LuScCu2O4 (P-3m1) by EV93 → mean electronic relative permittivity 5.338, long-wavelength refractive index (mean over directions) 2.310, birefringence (extraordinary less ordinary index) -0.176
Pt2KSe3 (R-3m) by GGA-PBEsol (remark: doubtful) → mean electronic relative permittivity 10.29, long-wavelength refractive index (mean over directions) 3.208
K3Sc3Te5Se (Cm) by GGA-PBEsol → mean electronic relative permittivity 8.259, long-wavelength refractive index (mean over directions) 2.874
Rb2Ra2SO2 (C2/m) by GGA-PBEsol (remark: doubtful) → mean electronic relative permittivity 3.878, long-wavelength refractive index (mean over directions) 1.969